{"formula": "AgCd₂InS₄", "sg": "I-42m, #121", "xc": "HSE12s", "calculated band gap [eV]": 1.88}
{"formula": "Y₄Hf₃ZrSb₄", "sg": "C2/m, #12", "xc": "HISS", "calculated band gap [eV]": 0.00}
{"formula": "AgGaSTe", "sg": "I2₁2₁2₁, #24", "xc": "LC-ωPBE", "calculated band gap [eV]": 6.08}
{"formula": "Y₂Rh₃Zn", "sg": "R-3m, #166", "xc": "HSEsol", "calculated band gap [eV]": 0.00}